Calculated properties

Q: What does r²SCAN give for a Ga atom (bonded to 4 O; 2.76 Å from the defect) at an O vacancy (charge +2; the missing O was bonded to 1 In, 1 Ga and 2 Zn; nearest metals In at 2.3 Å, Zn at 2.4 Å, Zn at 2.5 Å, Ga at 2.8 Å and Zn at 3.4 Å) in amorphous InGaZnO4 of low density (5.24 g/cm³) (remark: such values missed their lab check; a learned potential made the glass)?
A: The quadrupole coupling C_Q of ⁷¹Ga is -26.8 MHz and the field-gradient asymmetry η is 0.35.

Task: estimate the HSE06 on r²SCAN geometries result for a Ga atom (bonded to 6 O; 3.98 Å from the defect) at interstitial H (charge -1; as H on metal; nearest metals Ga at 1.6 Å, Ga at 1.7 Å, Ga at 2.5 Å, Ga at 2.6 Å and Ga at 3.2 Å) in Ga2O3 in the amorphous state (remark: such values missed their lab check; a learned potential made the glass; usually not the lowest form at this charge; the sign means little, as η is near 1).
Answer: quadrupole coupling C_Q of ⁷¹Ga -10.1 MHz

Task: estimate the r²SCAN result for a Ga atom (bonded to 4 O at 1.80 to 1.86 Å) in amorphous In-Ga-Zn oxide (In:Ga:Zn = 1:2:1) (defect-free, quenched sample 2) (remark: such values missed their lab check; a learned potential made the glass).
Answer: quadrupole coupling C_Q of ⁷¹Ga -12.3 MHz and field-gradient asymmetry η 0.85